Simulation summary

wurtzite AlN (space group P63mc), Hf on Al's site next to interstitial N, charge +1, spin 1/2, about C1 symmetry / DD-PBE0 on HSE06 geometries / net spin on all the Al atoms: 0.07 electrons / net spin on all the Hf atoms: -0.01 electrons / net spin on all the N atoms: 0.94 electrons
sapphire (Al₂O₃), Mg–Cu defect pair (Mg(Al)–Cuᵢ), charge state +1, total spin 1/2, approximate point group C1 / DD-PBE0 on HSE06 geometries / net spin on all the Al atoms: 0.00 electrons / net spin on all the Cu atoms: 0.74 electrons / net spin on all the Mg atoms: 0.00 electrons / net spin on all the O atoms: 0.26 electrons